{"compound": "Os2 S1 Sb2 Te1", "space_group": "P-1", "system": "uniaxially strained by -1.2% along [010]", "method": "MACE-MPA-0+D3(BJ) (machine-learned potential)", "elastic strain energy [meV per atom]": 1.806, "uniaxial stress (tension positive) [GPa]": -2.386}
{"compound": "B7NP6", "space_group": "I-4m2", "system": "+3% biaxial strain in the (001) plane, other dimensions held", "method": "SevenNet-0 (machine-learned potential)", "elastic strain energy [meV per atom]": 21.81, "avg. in-plane stress (+ = tension) [GPa]": 10.19}
{"compound": "Co1 Ni5 Pd1 Pt1", "space_group": "P4/mmm", "system": "uniaxially strained by +0.5% along [110]", "method": "EAM (force field)", "elastic strain energy [meV per atom]": 0.132, "uniaxial stress (tension positive) [GPa]": 0.727}
{"compound": "Ag2 Hf1 S2 Se1", "space_group": "C2/m", "system": "uniaxially strained by +1% along [010]", "method": "PET-OMat-S (machine-learned potential)", "elastic strain energy [meV per atom]": 0.429, "uniaxial stress (tension positive) [GPa]": 0.566}